Computed values

Formula & Theory & Remark & Result & experimental value \\
\hline
tetragonal MoB(001)/cubic TaRuSb(100) & r2SCAN+rVV10 with HSE06 band edges & this method failed a lab check: a barrier's change between two metals on one substrate & electron barrier 0.681 eV; hole barrier 0.566 eV & - \\
hexagonal Ru(101̄1)/rhombohedral Al₂O₃(112̄3), lattice match 2 & r2SCAN+rVV10 with HSE06 band edges & this method failed a lab check: a barrier's change between two metals on one substrate & electron barrier 4.40 eV; hole barrier 3.79 eV & - \\
Ir(001)/HfO₂(100) (polar orthorhombic hafnia type) stack & r2SCAN+rVV10 with HSE06 band edges & - & electron barrier 2.62 eV & - \\
hexagonal Ti(0001)/hexagonal InGaO₃(0001) & r2SCAN+rVV10 with HSE06 band edges & this method failed a lab check: a barrier's change between two metals on one substrate & electron barrier -0.385 eV; hole barrier 3.68 eV & - \\
cubic Al(100)/orthorhombic BaMgF₄(010) & r2SCAN+rVV10 with HSE06 band edges & this method failed a lab check: a barrier's change between two metals on one substrate & electron barrier 2.36 eV; hole barrier 7.11 eV & - \\
cubic Ag(111)/cubic AlSb(110) & r2SCAN+rVV10 with HSE06 band edges & this method failed a lab check: a barrier's change between two metals on one substrate & electron barrier 1.03 eV; hole barrier 0.527 eV & - \\
Ru on InAs(110) & r2SCAN with HSE06 band edges & this method failed a lab check: a barrier's change between two contacts on one III–V crystal; this method failed a lab check: a barrier's change between two nitrides or other such compounds on Si or Ge & electron barrier -0.631 eV; hole barrier 0.881 eV & - \\
Mg on CdSe(0001) & r2SCAN with HSE06 band edges & this method failed a lab check: a barrier's change between two contacts on one III–V crystal; this method failed a lab check: a barrier's change between two nitrides or other such compounds on Si or Ge & electron barrier -0.297 eV; hole barrier 1.71 eV & - \\
hexagonal Ti₅Si₃(101̄0)/SnSe(100) (Pnma) & r2SCAN+rVV10 with HSE06 band edges & this method failed a lab check: a barrier's change between two metals on one substrate & electron barrier -0.166 eV; hole barrier 1.15 eV & - \\
Cmcm BaPd(010) on Fm-3m KCl(100) & r2SCAN+rVV10 with HSE06 band edges & this method failed a lab check: a barrier's change between two metals on one substrate & electron barrier 0.858 eV; hole barrier 5.74 eV & - \\
hexagonal Ti(0001)/rhombohedral MnTiO₃(0001) & r2SCAN+rVV10 with HSE06 band edges & this method failed a lab check: a barrier's change between two metals on one substrate & electron barrier 0.652 eV; hole barrier 2.70 eV & - \\
orthorhombic Co₂Si(100)/hexagonal CdS(112̄0) & r2SCAN+rVV10 with HSE06 band edges & this method failed a lab check: a barrier's change between two metals on one substrate & electron barrier 0.117 eV; hole barrier 2.07 eV & - \\
orthorhombic HfGe₂(001)/rhombohedral InF₃(011̄2) & r2SCAN+rVV10 with HSE06 band edges & this method failed a lab check: a barrier's change between two metals on one substrate & electron barrier 0.557 eV; hole barrier 5.88 eV & - \\
interface between a-Sc₂O₃ and GaN & r2SCAN with hybrid band edges & a learned potential made the glass; this method failed a lab check: barrier for electrons & electron barrier 1.55 eV & the interface of GaN with Sc2O3: conduction band offset 2.1 eV (Sc2O3's edge is the higher, plasma-enhanced MBE film, XPS) \\
Pnma NiSi(001) on R-3c Ga2O3(01-12) & r2SCAN+rVV10 with HSE06 band edges & this method failed a lab check: a barrier's change between two metals on one substrate & electron barrier 0.896 eV; hole barrier 3.74 eV & - \\
monolayer GaTe on Ag(111) & r2SCAN+rVV10 with HSE06 band edges & this method failed a lab check: a barrier's change between two contacts, against spectra & electron barrier 0.449 eV; hole barrier 1.67 eV & - \\